## intermetallic CrIrNi (space group #11), (010)-oriented surface, 4.2 Å thick film
HSE06 results
electron work function: 5.11 eV

## intermetallic ZrTiCu (space group #129), (100)-oriented surface, 6.1 Å thick film
r2SCAN results
electron work function: 3.44 eV

## vanadium aluminum carbide (space group #160), (11-20)-oriented surface, 5.8 Å thick film
r2SCAN results
electron work function: 4.16 eV

## MnFe6Al5, (010) film, about 12 Å thick ({110} on the underlying cubic axes), with Sn for the outermost Al
PBEsol results
electron work function: 4.15 eV